DFT results

According to HSE06, SnYb2Pb3Te6 in P3m1 has a calculated VBM–CBM gap of 1.19 eV.
At the r2SCAN level, CuBiBaF7 in P-1 shows a calculated VBM–CBM gap of 1.89 eV.